Computed values

| compound | symmetry | system | functional | remark | result |
|---|---|---|---|---|---|
| Bi2Mo3O12 | P2_1/c | O interstitial | r2SCAN with HSE06 band edges | further charges may be stable | zero phonon line (electron capture at charge -1) 1.93 eV; relaxation energy (electron capture at charge -1) 1.38 eV; mean phonon energy (electron capture at charge -1) 39 meV; lower bound on the Huang Rhys factor (electron capture at charge -1) 35.1; classical barrier to nonradiative capture (electron capture at charge -1) 0.05 eV |
| Sr5Ta5O17 | Pnnm | (010) surface, ending in Sr over O | DFT (r2SCAN) | - | tensile surface stress averaged over directions 0.1 N/m |
| Pb0.745Ba0.255S | Fm-3m | disordered solid solution | hybrid DFT (HSE06) | - | computed band gap with spin-orbit coupling 1.47 eV; computed gap bowing 3.35 eV |
| ZrTa2N(001) surface | P4/nmm | terminated by ZrN over Ta | DFT (r2SCAN) | - | surface energy 1.90 J/m² |
| KPdPS4(112) surface | P4_2/mnm | terminated by S over half a layer of P and 2 S | r2SCAN+rVV10 | - | outer atoms move out from slab middle (S) -0.09 Å |
| orthorhombic antiperovskite Ca3AsN | - | N on the As site | hybrid DFT (HSE06) | - | transition level above valence band (0/-1) 1.69 eV; transition level below conduction band (0/-1) 0.01 eV |
| Ni3Mo2O8(TeO3) | C2/m | (11-1) surface plane, terminated by O over O and O, from the bulk band edges | r2SCAN+U | - | electron affinity 4.44 eV |
| Cd4SeS3 | R3m | F on Se's site | DD-RSH-CAM | further charges may be stable | transition level above valence band (+1/-1) 2.19 eV; transition level below conduction band (+1/-1) 0.03 eV |
| PdAl2(100) surface | Fm-3m | terminated by half a layer of Pd over 2 Al | DFT (r2SCAN) | - | work function 3.99 eV |
| β-Ga2O3 | C2/m | Be on Ga's site next to N on O's site | DFT (r2SCAN) | Be_Ga–N_O(+6) has rearranged away from the named sites; the host may rearrange around Be_Ga–N_O(+6); Be_Ga–N_O(+6) may not be converged; Be_Ga–N_O(+4) has rearranged away from the named sites; Be_Ga–N_O(+4) may not be converged; the host may rearrange around Be_Ga–N_O(+4) | transition level above valence band (+6/+4) -0.44 eV |
| SrSc2(SeO3)4 | P-1 | Mn substitutional on Sc, site multiplicity 1, Wyckoff letter e, coordinates 0.5 0.5 0 | r2SCAN with HSE06 band edges | further charges may be stable | transition level above valence band (+1/0) 1.80 eV; transition level below conduction band (+1/0) 3.83 eV; transition level above valence band (0/-1) 2.83 eV; transition level below conduction band (0/-1) 2.79 eV |
| CoNi5(100) surface | P4/mmm | terminated by half a layer of CoNi2 over 3 Ni | DFT (r2SCAN) | - | outer atoms move out from slab middle (Co) -0.17 Å; outer atoms move out from slab middle (Ni) -0.14 Å |
| InAlSe3 | C2/m | - | r2SCAN+rVV10 | - | nearest neighbours (Al–Se) 2.34 Å; nearest neighbours (In–Se) 2.63 Å |
| 4H-SiC | - | B substitutional on C complexed with a C interstitial | DFT (r2SCAN) | B_C–C_i(+2) has rearranged away from the named sites; B_C–C_i(+1) has rearranged away from the named sites | transition level above valence band (+2/+1) 1.10 eV |
| Hf2MnFe3 | R-3m | (0001) surface, ending in Hf over Mn and, on the other side, ending in 3 Fe over Hf | DFT (r2SCAN) | - | mean surface energy 2.45 J/m²; mean tensile surface stress averaged over directions 0.6 N/m |
| Hf2Ti2N3(001) surface | C2/m | terminated by Ti over N | DFT (r2SCAN) | - | outer atoms move out from slab middle (Ti) -0.10 Å |
| Zr9S2(110) surface | I4_1/amd | terminated by 2 Zr over 2 Zr and 2 Zr | DFT (r2SCAN) | - | tensile surface stress averaged over directions 1.2 N/m |
| Sc2(CN2)3 | R-3c | Sc vacancy | hybrid DFT (HSE06) | - | transition level above valence band (-1/-3) 1.76 eV; transition level below conduction band (-1/-3) 2.91 eV |
| Sr2RhTaO6 | I4/m | missing Rh atom, under the most favorable growth conditions for the defect | r2SCAN with HSE06 band edges | further charges may be stable | formation energy with Fermi level in mid gap 0.77 eV |
| HfRh3B(100) surface | Pm-3m | terminated by half a layer of HfRh over Rh2B | DFT (r2SCAN) | - | tensile surface stress averaged over directions 2.8 N/m |
| corundum Al2O3 | R-3c | vacancy-mediated Be diffusion on the Al sublattice, charge state -4 | hybrid DFT (HSE06) | The guest and the vacancy have formal charges of one sign, so they may repel, and be kept together only by the definition | migration barrier (within the (0 0 1) plane) 2.08 eV; top of the highest hop in which the guest moves 1.02 eV |
| orpiment (As2S3) | P21/c | interstitial H, in the growth that favours it most | r2SCAN+rVV10 with HSE06 band edges | - | formation energy with Fermi level at valence band top (charge +1) -0.07 eV; formation energy with Fermi level at valence band top (charge 0) 1.99 eV; formation energy with Fermi level at valence band top (charge -1) 3.30 eV |
| A-type Y2O3 | P-3m1 | C substitutional on O, Wyckoff position 1a (0, 0, 0) | r2SCAN with HSE06 band edges | further charges may be stable | transition level above valence band (0/-1) 2.73 eV; transition level below conduction band (0/-1) 3.01 eV; transition level above valence band (-1/-2) 3.55 eV; transition level below conduction band (-1/-2) 2.19 eV |
| Cs2PoI6 | Fm-3m | (110) surface, ending in half a plane of I over Cs2PoI2, from the bulk band edges | r2SCAN+rVV10 | - | electron affinity 4.61 eV |